DFT results

monoclinic hafnia, In dopant on a Hf site adjacent to a Nb dopant on a Hf site, charge +1, spin 1/2, about C1 symmetry, nucleus: Hf with 7 O at 2.04 to 2.23 Å, 2.23 Å from the atom with the most spin
functional: hybrid DFT (HSE06)
remark: the isotropic part lacks core polarization
¹⁷⁷Hf A-tensor eigenvalue of smallest magnitude: -13.3 MHz
principal component of A(¹⁷⁷Hf) with the second-largest magnitude: -14.2 MHz
¹⁷⁷Hf principal hyperfine coupling constant (largest in magnitude): -15.9 MHz